According to r²SCAN+rVV10, Na4CuF5 in R-3m has an energy below which phonons contribute 90% of the ionic screening of 52 meV.